Compound, Case, Method, Remark, log10 of the uptake rate ratio of W(110) to SiO2 at 150 °C, log10 of the uptake rate ratio of W(110) to SiO2 at 250 °C, log10 of the uptake rate ratio of W(110) to SiO2 at 350 °C
bare W(110) versus amorphous SiO2 with 4.1 OH per nm², "initial uptake of (cyclopentadienyl)tris(dimethylamido)hafnium after the inhibitor benzaldehyde (100 Pa; a full layer wherever it stays), precursor at 10 Pa", transition-state theory on optB88-vdW//r2SCAN+rVV10 (no better than guessing on published processes), "r2SCAN+rVV10 missed its lab check on sticking probabilities; first steps on ideal surfaces, not a film's selectivity; one patch of a glass that a learned potential made; the slab has a lower form; this approach missed its lab check on selectivity; uptake on W(110) is rough", -10.7, -10.8, -10.8